According to optB86b-vdW, C3Ge5 (space group No. 156) (remark: doubtful: it includes the strain energy of another functional's geometry) has an E_f of 1.09 eV/atom.